Simulation summary

Crystal; Space group; System; Method; Remark; Formation energy [eV]
Hf3RuCu2; P4/mmm; neutral Hf vacancy (next to 8 Cu), 24-atom cell, from the pure elements; SG4; doubtful: it includes the strain energy of another functional's geometry; 2.7
tetragonal MgY₂Al; P4/mmm, tetragonal; neutral Al monovacancy (VAl), 32-atom simulation cell, with respect to the elemental phases; r²SCAN+D3(BJ)+SOC; -; 2.5